Compound  Symmetry  Functional  Result
Cs3AuF6  P4/mnc, tetragonal  DFT (r2SCAN)  electron density of states mass 2.3 m_e; effective density of conduction states at 300 K 9e+19 per cm³; distance to the next conduction band 0.00 eV; hole mass 1.8 m_e; hole density of states mass 16 m_e; effective density of valence states at 300 K 1.5e+21 per cm³
Li4Cu3O6  Cm, monoclinic  hybrid DFT (HSE06)  calculated least direct gap 0.46 eV
TaNi6Zn5  Cmmm  DFT (r2SCAN)  interband ε2 (0.5 eV) 45; interband ε2 (0.75 eV) 33; interband ε2 (1 eV) 33; interband ε2 (1.25 eV) 32; interband ε2 (1.5 eV) 36; interband ε2 (2 eV) 31
Fe2InBr8  Cm, monoclinic  r2SCAN+U+rVV10 shifted to the HSE06 gap  refractive index at 589 nm (at 21° from c) 1.99; refractive index at 589 nm (along b) 1.99; refractive index at 589 nm (at 23° from a) 2.28
SrCaMn(PO4)2  P-1, triclinic  r2SCAN+U  calculated band gap 4.51 eV
Hf2NbSn  P4/mmm  DFT (r2SCAN)  resistivity times mean free path along worst axis 15.5 ×10⁻¹⁶ Ω m²
PbBi2MgO6  R3, rhombohedral  DFT (r2SCAN)  formation energy -1.51 eV/atom
YScNi2Zn  Imm2  DFT (r2SCAN)  mean Bader basin volume (Y) 15.4 Å³; mean Bader basin volume (Sc) 12.2 Å³; mean Bader basin volume (Ni) 19.4 Å³; mean Bader basin volume (Zn) 18.5 Å³
RbPd2S3  R-3m  DFT (r2SCAN)  mean Bader basin volume (Rb) 28.9 Å³; mean Bader basin volume (Pd) 17.5 Å³; mean Bader basin volume (S) 26.5 Å³
Hf4W2Al3C3  C2/c, monoclinic  DFT (r2SCAN)  states at the Fermi level per eV per atom of its element (Hf 5d) 0.41; states at the Fermi level per eV per atom of its element (W 5d) 0.56; states at the Fermi level per eV per atom of its element (Al 3p) 0.12; states at the Fermi level per eV per atom of its element (C 2p) 0.070
BiU2N2  I4/mmm, tetragonal  DFT (r2SCAN)  permittivity at 633 nm (ε1) 10; permittivity at 633 nm (ε2) 14
SrCaCu4Al2  P-6m2, hexagonal  DFT (r2SCAN)  interband ε2 (0.5 eV) 29; interband ε2 (0.75 eV) 12; interband ε2 (1 eV) 10; interband ε2 (1.25 eV) 16; interband ε2 (1.5 eV) 9.5; interband ε2 (2 eV) 7.8